DFT results

compound  space group  case  theory  remark  result
NbTiSe4  Pmn21  -  MACE-MPA-0 (machine-learned potential)  -  lowest optical phonon at the zone centre (negative if imaginary) 60.07 cm⁻¹
tetragonal dimolybdenum nitride  -  biaxially strained by +1% in the (110) plane  PBE  -  density of states within about 0.2 eV of the Fermi level 0.718 states/eV per atom; energy relative to the unstrained cell 3.388 meV/atom; mean in-plane stress, positive in tension 4.666 GPa
CuGaSSe  Cc  biaxially strained by +2.4% in the (100) plane  RPBE  doubtful: the gap is so narrow that the bands may be inverted  electron effective mass 0.09 m_e
SnSeTe  -  ultrathin sheet  PET-MAD-S 1.6 (machine-learned potential)  -  formation energy 0.0 eV/atom
Mo3FeN4  P2/m  under uniaxial strain of +3% in the [010] direction  PBEsol  -  magnetic moment 0.3 μB/atom
SnZnSeTe  P3m1  -  PBE  -  hole mass (harmonic mean over directions) 0.477 m_e
SnPbSeTe  Pm  -  HSE06@PBE  doubtful: the step to a band edge, which was taken from another method's bands, may not hold here  calculated band gap 0.4 eV
BiAs3Se2Te4  Imm2  fixed BiSb3Se2Te4 cell  r2SCAN  -  density of states within about 0.2 eV of the Fermi level 0.486 states/eV per atom
PbSrHf2O6  P4/mmm  fixed BaSrHf2O6 cell  PBEsol  -  mean distance to the nearest neighbour 2.227 Å; mean distance from the Pb site to its 12 nearest neighbours 2.935 Å
titanium  Im-3m  -  revPBE  -  density of states within about 0.2 eV of the Fermi level 2.403 states/eV per atom; mean Fermi velocity 2.861 10⁵ m/s
Co2PtPdSi2  P-4m2  under uniaxial strain of +1.5% in the [001] direction  PBEsol  -  volume 14 Å³/atom
TiMoN2  P-3m1  fixed ZrMoN2 cell  r2SCAN  doubtful  density of states within about 0.2 eV of the Fermi level 0.307 states/eV per atom